Computed values

Ga₄Zr₃LuLa₂ in C222 was studied in OFR2 (remark: doubtful: it includes the strain energy of another functional's geometry), where its energy of mixing from LaLu2Ga2 and LaZr2Ga2 in the I4/mmm structure equals 19.08 meV/atom.
Within OFR2, Ga₄ZrLu₃La₂ in C222 (remark: doubtful: it includes the strain energy of another functional's geometry) is found to have an energy of mixing from LaLu2Ga2 and LaZr2Ga2 in the I4/mmm structure of 20.36 meV/atom.